Simulation summary

Formula; System; Theory; Remark; q_IAO(P) in the ground state [e]
SiO₂ on polar 4H-SiC surfaces; "added P atom (bonded to 3 C at 1.80 to 1.82 Å; 0.9 Å into the 4H-SiC from the interface at the Si face (0001) of 4H-SiC) at a Si dangling bond (backed by three C) with P in place of the Si (charge +1; spin moment 1 μB; 0.9 Å into the 4H-SiC from the interface at the Si face (0001) of 4H-SiC) in a stack"; HSE06; one small model of the interface; 0.97